Within ωB97M-V/SMD//B3LYP-D4 with no outer waters, CeF2(OH)(H2O)5⁺ (aq) (dodecahedral, singlet) is found to have a q_IAO(Ce) of 1.38 e, a mean IAO charge of the coordinated fluorine atoms of -0.47 e, an average intrinsic atomic orbital (IAO) charge per coordinated water molecule of 0.17 e, a sum of IAO atomic charges over the OH ligand of -0.29 e and a highest IAO charge on any H atom of 0.431 e.